Simulation summary

| Crystal | Symmetry | System | Theory | Remark | Result | observed |
|---|---|---|---|---|---|---|
| Pm-3m Fe4N(110) on F-43m BAs(110) | - | - | r2SCAN+rVV10 | this method failed a lab check: work of separation | work of separation 2.28 J/m² | - |
| Ga₀.₇₅In₀.₂₅N/Ga₀.₄₃₇₅Al₀.₅₆₂₅N interface on a (101̄0) GaN substrate | - | - | HSE06 + SOC | - | electron barrier from the first layer into the second 1.14 eV; calculated first layer's gap 2.43 eV; calculated second layer's gap 4.12 eV | - |
| Ti(0001) with a TiB₂(101̄1) overlayer | - | - | r2SCAN+rVV10 | - | work of separation 5.00 J/m²; shortest distance across 2.27 Å; contact potential -0.0543 eV | - |
| SiGe(110) with a Ti₂AlN(0001) overlayer | - | - | r2SCAN+rVV10 | - | shortest distance across 2.49 Å; interface dipole 0.0935 eV | - |
| 4H-SiC with a SrTiO₃ overlayer | - | - | r2SCAN with hybrid band edges | a learned potential made the glass | hole barrier 2.59 eV | - |
| P4/nmm BiOI(001) on Pbca PdS2(001) | - | - | r2SCAN+rVV10 | - | work of separation 0.344 J/m²; shortest distance across 3.67 Å; interface dipole -0.170 eV | - |
| Sr₂NBr(0001) with a CaF₂(111) overlayer | - | - | r2SCAN+rVV10 | - | work of separation 0.638 J/m²; shortest distance across 2.54 Å; interface dipole -2.94 eV | - |
| Cmcm SrSn(010) on C2/m HgCdO2(11-1) | - | - | r2SCAN+rVV10 | this method failed a lab check: work of separation | work of separation 1.19 J/m² | - |
| Ta(111) with a Rh(111) overlayer | - | - | r2SCAN+rVV10 | - | work of separation 5.41 J/m²; shortest distance across 2.44 Å; contact potential 1.27 eV | - |
| Ho₂PtAl₃ | No. 194 | - | r²SCAN | 4f moments left out | magnetic moment 0.0 μB per atom | - |
| BeSe(110) with a ZrAl₃(001) overlayer | - | - | r2SCAN+rVV10 | this method failed a lab check: work of separation | work of separation 0.762 J/m² | - |
| Fm-3m Li2S(111) on Fm-3m Rb2TeCl6(111) | - | - | r2SCAN+rVV10 | - | work of separation 0.327 J/m²; shortest distance across 2.63 Å; interface dipole 0.469 eV | - |
| Fd-3m NdPt2(110) on Pnma SrSnO3(001), fit 2 | - | - | r2SCAN+rVV10 with HSE06 band edges | this method failed a lab check: a barrier's change between two metals on one substrate; 4f levels left out | electron barrier 0.125 eV; hole barrier 3.45 eV | - |
| RbLaO₂(101̄4) with a La₂Zr₂O₇(110) overlayer | - | - | r2SCAN+rVV10 | - | work of separation 1.02 J/m²; shortest distance across 2.04 Å; interface dipole 1.33 eV | - |
| thallium monosulfide | No. 225 | partner: SrTiO3(001), face: (1 0 0) | r2SCAN with HSE06's edges | - | Schottky barrier for electrons against SrTiO3(001) by r2SCAN with HSE06's edges 1.04 eV; Schottky barrier for holes against SrTiO3(001) by r2SCAN with HSE06's edges 2.30 eV | - |
| In(101)/1L MoS₂ junction | - | - | r2SCAN+rVV10 | - | unrelaxed work of separation 0.454 J/m²; spacing 3.13 Å; work function of the contact 3.92 eV; change of vacuum level on adding the sheet 0.575 eV | - |
| Ga dissolved in Cu at 550 K | - | - | r²SCAN | - | free energy of segregation to grain boundaries -0.226 eV; segregation energy at the deepest site -0.296 eV; volume added per dissolved atom 2.93 Å³ | - |
| CuBSe₂(110) with a ZnCO₃(101̄4) overlayer | - | - | r2SCAN+rVV10 | - | work of separation 0.716 J/m²; shortest distance across 1.45 Å; interface dipole -0.409 eV | - |
| La₂Zr₂Cu₂O | No. 139 | - | BEEF-vdW | - | magnetic moment 0.0 μB per atom | - |
| Sr2Cd2SbAsF2 | Pmma | carriers: holes | HSE06 with spin-orbit coupling where it matters, averaged at 300 K, over all directions | - | mean hole mass in HSE06 0.47 mₑ | - |
| β-Ga₁.₂₅Al₀.₇₅O₃/β-Ga₀.₇₅Al₁.₂₅O₃ interface on a (2̄01) β-Al₀.₂₅Ga₁.₇₅O₃ substrate | - | - | a dielectric-dependent hybrid + SOC | - | electron barrier from the first layer into the second 0.465 eV; calculated first layer's gap 5.82 eV; calculated second layer's gap 6.44 eV | - |
| indium monotelluride | No. 225 | - | r2SCAN+rVV10 | - | formation energy -0.4 eV per atom | InTe (I4/mcm): formation enthalpy = -17.2 kcal/mol (298 K) |
| film of Pd on SiGe(001) | - | - | r²SCAN | - | interface energy -3.49 J/m² | - |
| Y(0001)/1L MoTe₂ junction | - | - | r2SCAN+rVV10 with HSE06 band edges | this method failed a lab check: a barrier's change between two contacts, against spectra | electron barrier 0.703 eV; hole barrier 0.673 eV | - |
| ZnSiAs₂(101) with a Li₂S(110) overlayer, fit 2 | - | - | r2SCAN+rVV10 | - | work of separation 0.599 J/m²; shortest distance across 2.32 Å; interface dipole -0.741 eV | - |
| Fd-3m YPt2(110) on Fd-3m Ge(110) | - | - | r2SCAN+rVV10 with HSE06 band edges | this method failed a lab check: a barrier's change between two metals on one substrate | electron barrier 0.716 eV; hole barrier -0.0454 eV | - |
| Fm-3m NaCl(100) on Fm-3m MgSe(100) | - | - | r2SCAN+rVV10 with HSE06 band edges | - | valence offset (film less substrate) -3.59 eV; conduction offset (film less substrate) 0.557 eV | - |
| TiAl(101)/ZrO₂(100) (polar orthorhombic hafnia type) interface | - | - | r2SCAN+rVV10 | - | spacing 1.37 Å | - |
| P63/m Si3N4(10-10) on P63/mmc K3As(0001) | - | - | r2SCAN+rVV10 | - | work of separation 1.78 J/m²; shortest distance across 2.32 Å; interface dipole 3.56 eV | - |
| ScAlO₃(001) with an YAlO₃(001) overlayer, fit 2 | - | - | r2SCAN+rVV10 with HSE06 band edges | - | valence offset (film less substrate) -0.424 eV; conduction offset (film less substrate) 0.396 eV | - |
| PbHg₃CdZn₄Sn₃O₁₆ | No. 1 | carriers: electrons | HSE06 with spin-orbit coupling where it matters, over all directions | - | electron effective mass 0.21 electron masses | - |
| Cr | Pm-3n | - | r²SCAN | - | magnetic moment 0.0 μB per atom | - |